Computed values

bixbyite In2O3, complex of a zinc-on-indium substitution and a zirconium-on-indium substitution, in its lowest form at each charge by HSEsol (remark: the pair may not be bound; not checked against measurements) => (2+/+) CTL above the VBM 0.09 eV, linear pressure coefficient of ε(+2/+1) − E_VBM -11 meV/GPa, pressure coefficient of the energy separation from the (+2/+1) level up to the CBM 46 meV/GPa